First-principles data

Within HSE06 + spin-orbit coupling, holes in Ag2BO2F in Cmcm is found to have a thermopower S with 1e+18 carriers/cm³ at 900 K of 769 μV/K, a thermopower S with 1e+19 carriers/cm³ at 900 K of 571 μV/K, a thermopower S with 1e+20 carriers/cm³ at 900 K of 372 μV/K and a thermopower S with 1e+21 carriers/cm³ at 900 K of 173 μV/K.

GaO6RhSr3 in #167 was studied in DFT-r2SCAN, where its square root of the c-axis mean-square displacement (MSD) of O at 298 K equals 0.089 Å and its square root of the mean-square displacement (MSD) of O along an axis normal to c at 298 K equals 0.085 Å.

Sc5Bi4Se in I4/mmm was studied in DFT-r2SCAN, where its unscreened plasma energy ħω_pl equals 2.6 eV, its rms Fermi velocity equals 0.48 ×10⁶ m/s, its electron–phonon coupling-weighted log-average phonon energy ħω_log equals 11 meV, its ħω̄_2 equals 14 meV, its EPC constant λ × second moment of the phonon energy ⟨ω²⟩ equals 71 meV² and its energy below which phonons contribute 50% of the EPC constant λ equals 9.6 meV.

N2Se2Sr5 in #12 (for T = 300 K) was studied in r2SCAN+rVV10, where its lattice heat conductivity equals 2.0 W/(m K), its isotope-pure lattice thermal conductivity (LTC) equals 2.0 W/(m K), its lattice thermal conductivity at a crystallite size of 100 nm equals 1.5 W/(m K), its thermal diffusivity due to phonons equals 1.4 mm²/s, its constant-volume heat capacity equals 1.49 MJ/(m³ K) and its C_v-weighted anharmonic phonon linewidth as % of frequency equals 4.6.